DFT results

With B3LYP-D4/C-PCM, we obtain for the second intermediate in the aqueous cleavage of the Si-Ge bond of SiH2-Ge on an edge of a ten-atom cage cut from silicon and capped with H, as on a (100) face, with Si elsewhere (a cluster model of SiGe) by HF2⁻ (3 further explicit waters, etchant at 1 mol/L, associative path; at this point: with the bond broken and a new group on the center) a r(Si–Ge_leaving) of 3.517 angstrom, a silicon–fluorine distance in the new bond of 1.665 angstrom and an angle of the new bond relative to the bond to the leaving group of 162 deg.

With B3LYP-D4/C-PCM, we obtain for the second transition state in the aqueous oxidation of the Si-Ge bond of SiH(GeH3)(OH)-GeH3 (a cluster model of SiGe) by H2O2 with HCl (3 further explicit waters, etchant at 1 mol/L, its parts already together, multistep oxidation; at this point: Ge-O forms, Si-Ge breaks, O-O breaks and H transfer) a r(Si–Ge_leaving) of 2.515 angstrom and an imaginary frequency (absolute value) of 448 cm⁻¹.

With B3LYP-D4/C-PCM, we obtain for the first activated complex in the rupture of the Si–Ge linkage of SiH₂(OH)-GeH₃ (cluster representing SiGe) by H2O with the participation of NH₃ in the aqueous phase (3 further explicit waters, etchant at 1 mol/L, associative path; at this point: Si-O forms and H transfer) a r(Si–Ge_leaving) of 2.402 angstrom, an imaginary frequency (absolute value) of 812 cm⁻¹, a r(Si–O, forming) of 2.030 angstrom and an entering group–reaction centre–leaving group angle of 87 deg.

Calculations on the second transition state of Si-Ge bond rupture in the wet etching of SiGe by aqueous OH⁻ (cluster model SiH₂(GeH₃)-GeH₃) (1 further explicit water, etchant at 1 mol/L, associative path; at this point: Si-Ge breaks) with B3LYP-D4/C-PCM yield a r(Si–Ge_leaving) of 2.824 angstrom and an imaginary frequency (absolute value) of 60 cm⁻¹.

Calculations on TS2 for cleavage of the Si–Ge bond of the SiGe model cluster Si(OH)F₂-GeH₃ by HF in water (3 further explicit waters, etchant at 1 mol/L, associative path; at this point: Si-Ge breaks and 2 H transfers) with B3LYP-D4/C-PCM yield a r(Si–Ge_leaving) of 3.261 angstrom and an imaginary frequency (absolute value) of 152 cm⁻¹.